Calculations on the initial uptake of tetrakis(dimethylamido)hafnium with no inhibitor on Ru(0001), with a quarter layer of O in hcp hollows (2×2) versus amorphous HfO2 with 6.7 OH per nm² (at 10 Pa precursor) with transition-state theory on optB88-vdW//r²SCAN+rVV10 (no better than guessing on published processes) (remark: r2SCAN+rVV10 missed its lab check on sticking probabilities; first steps on ideal surfaces, not a film's selectivity; one patch of a glass that a learned potential made; this approach missed its lab check on selectivity; uptake on O-covered Ru may be too high) yield a log10 of the uptake rate on O-covered Ru over that on HfO2 (150 °C) of 0.0, a log10 of the uptake rate on O-covered Ru over that on HfO2 (250 °C) of 0.0 and a log10 of the uptake rate on O-covered Ru over that on HfO2 (350 °C) of 0.0.